Calculated properties

- free-standing (001) slab of polar orthorhombic (Pca21) ZrO<sub>2</sub> with 6 cation layers, after in-plane cell relaxation, using pre-relaxation areas, no surface passivation, c as polar axis, P+ and P− faces as cut: r2SCAN+rVV10 (remark: not checked against measurements; the film left that phase as it relaxed, and what it became depends on the search) lower principal in-plane strain from the bulk's lattice (positive if tensile) -7.37 %, higher principal in-plane strain from the bulk's lattice (positive if tensile) 6.48 %, energy gained by relaxing the in-plane lattice 184.9 meV per cation